Simulation summary

NaYSSe in R3m, P substituting for Se, 1 in 7
functional: HSE
remark: doubtful: it includes the strain energy of another functional's geometry
substitutional energy: 3.32 eV

Ni5Ir in Amm2, #38, (010) slab, 5.1 Å thick film
functional: LDA
remark: doubtful: it includes the strain energy of another functional's geometry
surface formation energy: 3.43 J m-2

SnInNi3Se2 in R-3m, #166, substitutional P on the Se site (PSe), 1 in every 8 substituted
functional: optPBE-vdW
electronic density of states near the Fermi level (within about 0.4 eV): 0.564 states/eV per atom

AgAu5 in Amm2, #38, neutral Ag vacancy (VAg), supercell of 36 atoms, under silver-rich conditions
functional: PET-OMat-S (machine-learned potential)
E_f: 0.63 eV